Task: estimate the r²SCAN result for SnBiSbTe₄ (R3m, no. 160).
Answer: directionally averaged hole effective mass (harmonic mean) 0.077 m_0

Q: What does PBE+D3(BJ) give for ordered In₀.₅Ga₀.₅AlO₃ (Cm, no. 8)?
A: The directionally averaged hole effective mass (harmonic mean) is 2.887 m_0.

Task: estimate the rev-vdW-DF2 result for a 2D slab of SnPtSe₄ (C2/m, no. 12) (1 monolayer).
Answer: directionally averaged hole effective mass (harmonic mean) 0.422 m_0

Task: estimate the LDA result for Sn₂SbS₂I₃ (Cmc2₁, no. 36).
Answer: directionally averaged hole effective mass (harmonic mean) 0.784 m_0

Q: What does PBE+D3(BJ) give for a sheet of WMoS2Se2 (Cm) (5 layers)?
A: The directionally averaged hole effective mass (harmonic mean) is 0.794 m_0.

Task: estimate the PBEsol result for YSc₂Al₂N₅ (C2/m, no. 12).
Answer: directionally averaged hole effective mass (harmonic mean) 0.412 m_0 and mixing energy relative to YSc₄N₅ and YAl₄N₅ in the C2/m structure 63.94 meV per atom

Q: What does rSCAN give for TiGe2O6 (C222) (remark: doubtful)?
A: The directionally averaged hole effective mass (harmonic mean) is 3.329 m_0.

Task: estimate the PBE+D3(BJ) result for Sc₄Sb₃AsSe₈Te₄ (R3m, no. 160).
Answer: directionally averaged hole effective mass (harmonic mean) 0.230 m_0 and mixing energy relative to ScSbSe₂Te and ScAsSe₂Te in the R3m structure 0.454 meV per atom

Q: What does PBEsol give for ordered Sn₁.₅Si₁.₅N₄ (Pm, no. 6) (remark: doubtful)?
A: The directionally averaged hole effective mass (harmonic mean) is 2.096 m_0.

Q: What does LDA give for ordered In₀.₅GaAl₀.₅O₃ (R3, no. 146) (remark: doubtful)?
A: The directionally averaged hole effective mass (harmonic mean) is 2.166 m_0.

Q: What does SCAN give for a 2D slab of P-AuBr (3-layer)?
A: The directionally averaged hole effective mass (harmonic mean) is 0.447 m_0.

Task: estimate the mBJ result for CSi₁₁ (C2, no. 5).
Answer: directionally averaged hole effective mass (harmonic mean) 0.288 m_0

Q: What does r²SCAN give for In₅AlAs₂P₄ (Pmm2, no. 25)?
A: The directionally averaged hole effective mass (harmonic mean) is 0.187 m_0 and the mixing energy relative to In₅AlP₆ and In₅AlAs₆ in the Pmm2 structure is 1.725 meV per atom.

Task: estimate the LDA+U result for HfZrGeTiO8 (P2) (remark: doubtful).
Answer: directionally averaged hole effective mass (harmonic mean) 2.012 m_0

Task: estimate the PBE+D4 result for Cs₂KGaCl₆ (F4̄3m, no. 216) (remark: doubtful).
Answer: directionally averaged hole effective mass (harmonic mean) 3.323 m_0

Task: estimate the RPBE result for Mg2HgZn2Te5 (R3m).
Answer: directionally averaged hole effective mass (harmonic mean) 0.260 m_0

Q: What does LDA give for a 2D slab of MoSeTe (P6₃mc, no. 186) (1 monolayer)?
A: The directionally averaged hole effective mass (harmonic mean) is 0.807 m_0.

Task: estimate the r2SCAN+D3(BJ) result for Sc₂SbAsSe₄Te₂ (Pm, no. 6).
Answer: directionally averaged hole effective mass (harmonic mean) 0.238 m_0 and mixing energy relative to ScSbSe₂Te and ScAsSe₂Te in the R3m structure -0.864 meV per atom

Task: estimate the PW91 result for ordered Cd₀.₇₅Hg₀.₂₅Se₀.₅S₀.₅ (Pm, no. 6) (remark: doubtful: the gap is so narrow that the bands may be inverted).
Answer: directionally averaged hole effective mass (harmonic mean) 0.120 m_0

Q: What does PBE give for Pb2LaNbS2O4 (Pmm2) (remark: doubtful)?
A: The directionally averaged hole effective mass (harmonic mean) is 0.968 m_0.

Q: What does PBE+D3(BJ) give for a 2D slab of SnSeS (P1, no. 1) (1 monolayer)?
A: The directionally averaged hole effective mass (harmonic mean) is 0.470 m_0.

Task: estimate the PBE result for Al₆SbP₂As₃ (P31m, no. 157).
Answer: directionally averaged hole effective mass (harmonic mean) 0.310 m_0, Hill shear modulus 39.65 GPa, polycrystalline Young's modulus (Hill) 99.57 GPa, highest zone-center phonon frequency of the computed cell 414.3 cm⁻¹, Poisson's ratio (Voigt–Reuss–Hill average) 0.256 and empirically predicted hardness HV 5.987 GPa

Q: What does LDA give for ordered Zn₀.₅Cd₀.₅CO₃ (R3̄, no. 148)?
A: The directionally averaged hole effective mass (harmonic mean) is 1.621 m_0 and the mixing energy relative to CdCO₃ and ZnCO₃ in the R3̄c structure is -0.140 meV per atom.

Task: estimate the r²SCAN result for Sn2SiGeO8 (Immm).
Answer: directionally averaged hole effective mass (harmonic mean) 1.373 m_0 and mixing energy relative to SnGeO₄ and SnSiO₄ in the Cmmm structure 3.340 meV per atom

Q: What does mBJ give for ordered Mg₀.₂Cd₀.₂Zn₀.₆O (Cm, no. 8) (remark: doubtful)?
A: The directionally averaged hole effective mass (harmonic mean) is 1.131 m_0.

Q: What does PBE give for Ta2SnGeO8 (I-4)?
A: The directionally averaged hole effective mass (harmonic mean) is 0.970 m_0.

Task: estimate the LDA result for Rb3Ge3Br2ClI6 (Cm).
Answer: directionally averaged hole effective mass (harmonic mean) 0.065 m_0

Q: What does PBEsol give for a sheet of Bi2AsSbSe3Te3 (remark: doubtful)?
A: The directionally averaged hole effective mass (harmonic mean) is 0.560 m_0.

Task: estimate the PW91 result for ordered NaCl₀.₆I₀.₄ (C2/m, no. 12).
Answer: directionally averaged hole effective mass (harmonic mean) 1.138 m_0

Task: estimate the LDA result for InGaAlN₃ (P3m1, no. 156) (remark: doubtful).
Answer: directionally averaged hole effective mass (harmonic mean) 0.355 m_0

Task: estimate the PBE result for ordered YOBr₀.₂₅Cl₀.₇₅ (I4mm, no. 107) (remark: doubtful).
Answer: directionally averaged hole effective mass (harmonic mean) 1.171 m_0

Task: estimate the r²SCAN result for ordered LuTa₀.₅Nb₀.₅O₄ (P2, no. 3).
Answer: directionally averaged hole effective mass (harmonic mean) 1.780 m_0